Calculated properties

crystal, method, remark, thermodynamic energy threshold E_thr at 0 K [eV]
gas-phase dissociative ionization e⁻ + Mo(NtBu)2Me2 → Mo(NtBu)Me2 + NtBu⁺ (rearranged) + 2 e⁻, r2SCAN-D4//ωB97X-D3(BJ), not checked against measurements; the double hybrid and the other functionals disagree, 10.98